Computed values

We ran r²SCAN+rVV10 on the (1 0 0) O8 Sr1 V3 surface in C2/m (12.9 Å thick layer) and found that its electron affinity is 4.98 eV.